## K2NpPu2S6 in C2/m, no. 12
r2SCAN+rVV10 shifted to the HSE06 gap results
calculated onset above band gap: 0.09 eV
onset of direct absorption at 10 per μm: 2.20 eV
efficiency of an ideal solar cell 0.5 μm thick by direct absorption: 21.6 %

## BaZrSeS2 in P4/mmm, no. 123
r2SCAN+rVV10 shifted to the HSE06 gap results
calculated onset above band gap: 0.43 eV
onset of direct absorption at 10 per μm: 1.89 eV
direct absorption at 589 nm: 18 per μm
efficiency of an ideal solar cell 0.5 μm thick by direct absorption: 21.2 %

## Bi5Ru2O12 in C2/m, no. 12
r2SCAN shifted to the HSE06 gap results
calculated onset above band gap: 0.16 eV
onset of direct absorption at 10 per μm: 1.86 eV
direct absorption at 589 nm: 29 per μm
efficiency of an ideal solar cell 0.5 μm thick by direct absorption: 25.5 %

## Ba3TiS5 in I4/mcm, no. 140
r2SCAN+rVV10 shifted to the HSE06 gap results
calculated onset above band gap: 0.48 eV
onset of direct absorption at 10 per μm: 2.95 eV
direct absorption at 589 nm: 0.00 per μm
efficiency of an ideal solar cell 0.5 μm thick by direct absorption: 8.8 %